[r²SCAN] CoIr (#187): net moment = 1.30 μB/atom
[r²SCAN] HgBrF2 (#164): net moment = 0.00 μB/atom
[r²SCAN] Tl2Se2O7 (#1), (1-10) surface: surface energy = 0.11 J/m2
[r²SCAN] Sc3NbO (#221): volume = 17.4 Å³/atom
[r²SCAN] TiNbN2 (#166): bulk modulus = 311 GPa
[HSE06+D3] HfSbSiSe6 (#12): computed least direct gap = 0.92 eV, density = 5.88 g/cm³
[GW (G₀W₀@HSE06)] K2TlBi2F10 (Pmmm), start: HSE06: computed band gap = 4.69 eV
[r²SCAN] La4Zn5P (P2/m) (remark: the magnetic order is undecided): net moment = 0.05 μB/atom
[r2SCAN+U] MgVSiO4 (Imma), (100) surface: surface energy = 2.00 J/m2
[r2SCAN+U] Mo3O8 (#12): largest atomic moment = 1.03 μB, magnetisation = 0.00 T, lead of parallel spins over the best other order = -23 meV per magnetic atom
[r2SCAN+rVV10] Ni3GaAs3 (#31): volume = 14.5 Å³/atom
[r²SCAN] SrSiF6 (strontium hexafluorosilicate) (#166): energy of formation = -3.81 eV/atom
[r²SCAN] scheelite-type hafnium germanate: density = 8.44 g/cm³, energy above competing phases = -18 meV/atom, cohesive energy = 6.43 eV/atom
[r²SCAN] cubic diamond (carbon): bulk modulus = 451 GPa; vs lab value: bulk modulus 443 GPa (diamond, polycrystal, CVD diamond)
[r2SCAN+rVV10] Sn2VO3(BO3) (#2) (remark: the magnetic order is undecided): net moment = 0.20 μB/atom
[r2SCAN+rVV10] LiTl2CuSiTe4 (Ima2): net moment = 0.00 μB/atom
[r²SCAN] Sr2ZnGeS5 (C2/c): net moment = 0.00 μB/atom
[r²SCAN] ZrTi3Mn6Si2 (#156): energy of formation = -0.38 eV/atom
[r²SCAN] Ba2Fe3IrAs4 (#3): volume = 21.2 Å³/atom
[r²SCAN] Cu2P2O7 (copper pyrophosphate) (#43): density = 4.20 g/cm³, energy above competing phases = 13 meV/atom, cohesive energy = 4.93 eV/atom; vs lab value: Cu2P2O7 (C2/c): density 4.15 g/cm³
[r²SCAN] Mg2Zn2SiN4 (#61): density = 4.23 g/cm³, energy above competing phases = 62 meV/atom, cohesive energy = 4.10 eV/atom
[r²SCAN] Cu2Be2O5 (#17): energy of formation = -1.55 eV/atom
[r²SCAN] Y2TiN2 (#1): net moment = 0.00 μB/atom
[r²SCAN] TiFe4Be8 (I4/mmm): energy of formation = -0.17 eV/atom
[r2SCAN+rVV10] LaCuSiTe4 (#35): density = 5.76 g/cm³, energy above competing phases = 44 meV/atom, cohesive energy = 4.03 eV/atom
[r2SCAN+rVV10] NiSnSb2S6 (#14): density = 4.73 g/cm³, energy above competing phases = 13 meV/atom, cohesive energy = 3.65 eV/atom
[r²SCAN] LiFe3Pd4Al8 (Pm-3m): density = 6.27 g/cm³, energy above competing phases = 33 meV/atom, cohesive energy = 4.37 eV/atom, states at Fermi level = 0.35 per eV per atom
[r²SCAN] PbHf2O2 (#139), (001) surface: work function = 5.12 eV
[r²SCAN] zircon-type scandium vanadate: density = 3.78 g/cm³, energy above competing phases = -55 meV/atom, cohesive energy = 6.48 eV/atom; vs lab value: density 3600 kg/m³
[r²SCAN] ZrTa5C2 (#99): energy of formation = -0.42 eV/atom
[r²SCAN] Hf3Pd4Bi4 (P-43m): computed least direct gap = 0.72 eV
[r²SCAN] K2NiF4-type calcium orthogermanate, (110) surface (remark: may be polar): surface energy = 2.40 J/m2